1. HfZrGeO₆ in I4mm: HSE06 theoretical minimum direct energy gap 1.831 eV
2. Ba₂CdH₆ (barium cadmium hydride) in I4/mmm: HSE06 theoretical minimum direct energy gap 3.427 eV
3. Sr₆SSe₃Te₂ in C2/m: r2SCAN theoretical minimum direct energy gap 2.406 eV
4. Sc4TeSe5 in C2, +2.4% uniaxial strain along [100]: HSE06 theoretical minimum direct energy gap 1.869 eV, reciprocal of the direction-averaged inverse hole effective mass 0.358 mₑ, E_strained − E_unstrained 3.192 meV/atom, uniaxial stress (+ tensile, − compressive) 1.730 GPa